Simulation summary

compound, theory, remark, result
Pm-3m Sr3SnO(100) on P42/nmc ZrO2(001), r2SCAN+rVV10, this method failed a lab check: work of separation, W_sep 1.74 J/m^2
Fm-3m ScN(100) with a Fm-3m LaTe(100) overlayer, r2SCAN+rVV10, this method failed a lab check: work of separation, W_sep 0.93 J/m^2
Pm-3m YPt3(100)/P4/nmm CaHCl(001), r2SCAN+rVV10 with HSE06 band edges, this method failed a lab check: a barrier's change between two metals on one substrate, n-type barrier height 2.35 eV; p-type barrier height 2.57 eV
P-3m1 Mg3Sb2(10-11) with a R3m InGaZnO4(11-20) overlayer, r2SCAN+rVV10, -, W_sep 1.54 J/m^2; shortest interatomic distance across the interface 1.95 Å; interfacial dipole 0.38 eV
I4122 CdAs2(110) covered by F-43m AlSb(110), r2SCAN+rVV10 with HSE06 band edges, -, valence band discontinuity ΔEv (positive if higher in AlSb) -0.34 eV; conduction band discontinuity ΔEc (positive if higher in AlSb) 0.31 eV
P42/mnm MgF2(100) with a Fm-3m HfO2(111) overlayer, r2SCAN+rVV10, -, W_sep 1.32 J/m^2; shortest interatomic distance across the interface 1.98 Å; interfacial dipole -0.69 eV
F-43m TaRuSb(110) with a P63/mmc Ru(10-10) overlayer, r2SCAN+rVV10, -, shortest interatomic distance across the interface 2.45 Å; interfacial dipole 0.66 eV
P63/mcm Zr5Ge3(10-10) on P2/c YTaO4(001), r2SCAN+rVV10, -, shortest interatomic distance across the interface 2.19 Å; interfacial dipole -0.32 eV